Simulation summary

Crystal, Case, Theory, Remark, Barrier to pass through the sheet from its physisorption well on the upper side [eV]
one HCl molecule on free-standing monolayer h-BN with a ten-atom hole (two fused rings) whose 8 rim atoms each carry one H, "the relaxed defect's two sides differ, and one is called the upper", RPBE-D3(0) on r²SCAN+rVV10 geometries, "r2SCAN+rVV10 missed its lab check on the few such cases measured; partly strain, at r2SCAN+rVV10's lattice constant", 0.20